r²SCAN+rVV10 predicts that a free-standing (100) film of 6 cation layers cut from polar orthorhombic (Pca21) HfO2 (polar axis c, 1×2 cell, bare, doped with 2 Dy for Hf and 1 O vacancy per 51 Å² cell, dopants in the outermost cation layer) (remark: not checked against measurements; the doped film is only metastable) has a mean Dy ECoN of 4.15, an average Dy bond length of 2.148 Å, an average Bader effective charge of Dy of 2.06 e, a Dy–Dy nearest-neighbour separation of 3.79 Å, a smallest separation between dysprosium and a vacant oxygen site of 2.25 Å and a mean Δ(bond vector) far from dopants of 0.01 Å.